Computed values

Within PBEsol, a vanadium atom occupying a Ti lattice site in orthorhombic TiCoAs (titanium cobalt arsenide) [Pnma] (1 in every 8 substituted) is found to have a substitutional energy of 1.21 eV.

An Al atom occupying a C lattice site in rhombohedral CdCN$_2$ [R$\bar{3}$m] (1 in every 16 substituted) was studied in HSE06 (remark: doubtful: it includes the strain energy of another functional's geometry), where its substitutional energy equals 3.39 eV.

Within HSE06, O substituting for C (site 1 of 3) in TiHfCN [P4mm] (1 in 12) is found to have a substitutional energy of -3.29 eV.

A S atom occupying an O lattice site (next to 4 La) in cubic La$_2$Ir$_2$O$_7$ (lanthanum iridium oxide) [Fd$\bar{3}$m] (1 in every 28 substituted) was studied in r²SCAN+D3(BJ) (remark: doubtful: the cell isn't fully relaxed), where its substitutional energy equals 6.88 eV.

Within SevenNet-l3i5+D3(BJ) (machine-learned potential), a Mo atom occupying a Cd lattice site in tetragonal CdAs$_2$ (cadmium arsenide) [I4$_1$22] (1 in every 16 substituted) is found to have a substitutional energy of 1.19 eV.

Within HSE06, a N atom occupying an O lattice site (4-fold site) in tetragonal Zr$_3$SiO$_8$ [I$\bar{4}$2m] (1 in every 32 substituted) is found to have a substitutional energy of 5.43 eV.

P substituting for N (site 2 of 2) in CdSiN2 [Pna21] (1 in 16) was studied in r2SCAN, where its substitutional energy equals 2.24 eV.

A Ti atom occupying a Sb lattice site in enargite-type Cu$_3$SbS$_4$ (1 in every 4 substituted) was studied in PBEsol, where its substitutional energy equals -3.17 eV.

Within BEEF-vdW, a K atom occupying a Li lattice site in cubic Rb$_2$LiCdF$_6$ (rubidium lithium cadmium fluoride) [Fm$\bar{3}$m] (1 in every 4 substituted) (remark: doubtful: it includes the strain energy of another functional's geometry) is found to have a substitutional energy of 1.02 eV.

Cu substituting for Pt (next to 6 S) in a sheet of Pt3SeS5 (1 in 9) was studied in PET-OMat-S+D3(BJ) (machine-learned potential), where its substitutional energy equals 2.03 eV.

A Rh atom occupying a Zn lattice site in chalcopyrite ZnSnAs$_2$ (1 in every 8 substituted) was studied in PBEsol (remark: doubtful), where its substitutional energy equals 0.79 eV.

A La atom occupying a Ti lattice site in L12 TiIr$_3$ [Pm$\bar{3}$m] (1 in every 8 substituted) was studied in PET-OMAD-S (machine-learned potential), where its substitutional energy equals 3.77 eV.

Within MACE-MPA-0 (machine-learned potential), a Zn atom occupying an Ag lattice site in tetragonal AgHg$_2$AlS$_4$ (silver mercury aluminum sulfide) [I$\bar{4}$2m] (1 in every 5 substituted) is found to have a substitutional energy of -0.54 eV.

Within PET-OMat-S (machine-learned potential), a Te atom occupying a Se lattice site (site 2 of 7) in monoclinic V$_2$Pt$_2$SSe$_7$ [Pm] (1 in every 14 substituted) (remark: doubtful: it includes the strain energy of another functional's geometry) is found to have a substitutional energy of 0.36 eV.

A Pt atom occupying a Li lattice site in hexagonal LiNbO$_2$ (lithium niobium oxide) [P6$_3$/mmc] (1 in every 8 substituted) was studied in optB88-vdW (remark: doubtful: it includes the strain energy of another functional's geometry), where its substitutional energy equals 6.17 eV.

A Ge atom occupying a Ga lattice site (site 1 of 3) in orthorhombic In$_3$Ga$_3$As$_2$Sb$_4$ [Pmm2] (1 in every 6 substituted) was studied in BEEF-vdW (remark: doubtful: it includes the strain energy of another functional's geometry), where its substitutional energy equals 0.73 eV.